Computed values

Formula, System, Theory, Remark, Initial-state O 1s core-level binding energy shift relative to the O average in the defect-free film [eV], Initial-state O 1s core-level binding energy shift relative to the same atom in the defect-free structure [eV]
a-InGaZnO4 (cooling rate 3 K/ps), "O atom (neighbours Ga at 1.87 Å (which has 4 O), Zn at 2.00 Å (4 O), Zn at 2.13 Å (4 O), In at 2.22 Å (6 O); 2.42 Å from the defect) at interstitial H (charge -1; as H on metal; nearest metals Zn at 1.7 Å, Zn at 1.9 Å, In at 2.2 Å, Ga at 2.7 Å and Ga at 3.1 Å)", r2SCAN, "not checked against measurements; a learned potential made the glass; usually not the lowest form at this charge; includes a lasting rearrangement of the glass; without the cell's charged background, about 0.2 eV higher per unit of positive charge; with the core hole its sign may differ", 0.07, -0.37